crystal & system & functional & electron affinity [eV] & observed \\
\hline
(100)-oriented rutile-type silicon(IV) oxide surface & 4.2 Å film & HSE06@PBE & 3.8 & SiO2 (amorphous): electron affinity = 0.9 eV (298 K) \\